SrTe3 (P4/mbm) by hybrid DFT (HSE06) (remark: doubtful: the cell's symmetry or starting geometry may have kept it from a lower structure) => mean atomic volume 32.5 A^3/atom
Ga5P4Sb (No. 160), at 4.5 GPa by DFT (r2SCAN) => mean atomic volume 20.7 A^3/atom
Hf2Si3C5 (No. 44) by DFT-PBEsol => mean atomic volume 11.1 A^3/atom
Cd2Be2S3Se (No. 38), at 10 GPa by DFT (r2SCAN) => mean atomic volume 18.0 A^3/atom
sodium lithium silver carbide Na2LiAg3C6 (No. 155) by PBEsol+D3 => mean atomic volume 18.7 A^3/atom
niobium aluminum tin carbide Nb4AlSnC2 (No. 187) by DFT-PBEsol => mean atomic volume 14.9 A^3/atom
Ti-Nb-W-Al compound TiNbWAl (No. 99), at 5 GPa by HISS+SOC => mean atomic volume 15.9 A^3/atom
Pb6S2Se3Te (No. 12) by DFT-PBEsol => mean atomic volume 28.3 A^3/atom
CsAlS2 (Ama2) by DFT (r2SCAN) => mean atomic volume 34.8 A^3/atom
ilmenite-type ZnTiO3, +1.2% biaxial strain in the (0001) plane by PET-OMat-S (machine-learned potential) => mean atomic volume 10.9 A^3/atom
InAlNSb (P3m1) by DFT-PBEsol => mean atomic volume 21.3 A^3/atom
Sr-Ca-Zn compound SrCaZn (No. 129) by hybrid DFT (HSE06) => mean atomic volume 36.3 A^3/atom
Pb2MnO2Cl2 (I4/mmm) by r²SCAN+rVV10 => mean atomic volume 18.9 A^3/atom
C5N4 (R3c), at 2 GPa by r²SCAN+D4 => mean atomic volume 12.5 A^3/atom
Rb2SeCl4IBr (No. 107) by BLYP => mean atomic volume 37.6 A^3/atom
CaPd2GeAs (No. 42) by DFT-PBEsol => mean atomic volume 18.4 A^3/atom
GaSi2Ge (No. 160) by DFT (LDA) => mean atomic volume 17.5 A^3/atom
Ga4N3P (No. 215) by DFT-PBEsol => mean atomic volume 13.3 A^3/atom
Ag3SiF7 (No. 8) by DFT-PBEsol => mean atomic volume 13.7 A^3/atom
CdSiN2 (No. 119) by DFT (LDA) => mean atomic volume 17.8 A^3/atom
Ba-In compound Ba5In (No. 123), -2.4% biaxial strain in the (100) plane by HSE12 => mean atomic volume 56.6 A^3/atom
Nb2Rh4ZnHg (Cmmm) by MS1 => mean atomic volume 15.2 A^3/atom
TaNb3Se2 (P4mm), -1.5% biaxial strain in the (001) plane by HSE06+D3(BJ) => mean atomic volume 16.8 A^3/atom
magnesium gallium selenide MgGa2Se4 (No. 63) by DFT (r2SCAN) => mean atomic volume 20.8 A^3/atom
AgCu2PS4 (Pmn21) by MACE-MPA-0 (machine-learned potential) => mean atomic volume 19.0 A^3/atom
In-Pt compound In3Pt2 (No. 12) by DFT-PBEsol => mean atomic volume 19.8 A^3/atom
Lu-Cu-Cd compound LuCuCd (No. 194) by hybrid DFT (HSE06) => mean atomic volume 20.6 A^3/atom
niobium cadmium chloride Nb2CdCl6 (No. 12) by HSE06+D3(BJ) => mean atomic volume 20.7 A^3/atom
Ta4GeSn3 (Cmmm) by DFT (r2SCAN) => mean atomic volume 19.0 A^3/atom
luzonite-type In3GaAs4 (No. 215) by BEEF-vdW => mean atomic volume 28.6 A^3/atom
V2GeO (No. 160) by MACE-MPA-0 (machine-learned potential) (remark: doubtful: it relaxed to a cell whose proportions differ from the given one's by over 8%) => mean atomic volume 13.8 A^3/atom
Al2AsSb (No. 156) by LDA+SOC => mean atomic volume 25.5 A^3/atom